Si: silicon with 1 As and 2 C added, and 2 Si removed, structure 5c11dc by r²SCAN -> energy from the start -0.37 eV